Within r²SCAN+rVV10, SrSeO3 (P21/c, #14) is found to have a mean on-site interatomic force constant (IFC) for Sr of 100 N/m, a mean on-site interatomic force constant (IFC) for Se of 568 N/m and a mean on-site interatomic force constant (IFC) for O of 211 N/m. Within DFT-r2SCAN, CdCu2 Laves phase (P63/mmc, #194) (remark: without LO-TO splitting) is found to have a highest phonon wavenumber at q = 0 (without LO–TO splitting) of 285 cm-1. Sr14Sn3As12 (R3) was studied in r²SCAN+rVV10 and r²SCAN, where its C11 equals 81.5 GPa, its C12 equals 26.2 GPa, its C13 equals 27.1 GPa, its C33 equals 63.6 GPa, its C44 equals 29.5 GPa and its C14 equals 2.4 GPa. Within HSE06+SOC, conduction-band electrons in Sb2S3 (C2/m, #12) is found to have an absolute Seebeck coefficient S(T = 900 K) at doping level N = 1e+18 cm⁻³ of -626 μV K⁻¹, an absolute Seebeck coefficient S(T = 900 K) at doping level N = 1e+19 cm⁻³ of -428 μV K⁻¹, an absolute Seebeck coefficient S(T = 900 K) at doping level N = 1e+20 cm⁻³ of -233 μV K⁻¹ and an absolute Seebeck coefficient S(T = 900 K) at doping level N = 1e+21 cm⁻³ of -64 μV K⁻¹. Within DFT-r2SCAN, Ag2GeTeO6 (P-31c, #163) (at 600 K) is found to have a heat-carrier mean free path (median) of 1.5 nm, a median vg of heat-carrying phonons of 2.4 km s⁻¹ and a median lifetime of heat-carrying phonons of 0.62 ps. Within DFT-r2SCAN, orthorhombic W2C is found to have an axial thermal expansivity (1/a)(da/dT) at 300 K of 6.9 ppm/°C, a thermal expansion coefficient along the b axis at 300 K of 3.4 ppm/°C and an axial thermal expansivity αc at 300 K of 4.9 ppm/°C. Experiment gives it a linear thermal expansion coefficient of 5.8 10⁻⁶/K (orthorhombic). ZnGaAlTe2Se2 (P1) was studied in DFT-r2SCAN (remark: signs depend on the cell's orientation), where its SHG coefficient d12 equals 4.66 pm/V, its SHG coefficient d33 equals 2.34 pm/V, its SHG coefficient d13 equals -2.31 pm/V and its SHG coefficient d16 equals -1.19 pm/V. The Ni 2p photoelectron line of NiSrO3 (P63mc, #186) (reference: NiAl, in space group 221) was studied in DFT-r2SCAN, where its binding energy with respect to the top of the valence band equals 854.81 eV, its core-level shift (CLS) equals 2.01 eV, its initial-state BE shift equals 1.08 eV and its relaxation contribution to the binding energy shift equals 0.93 eV.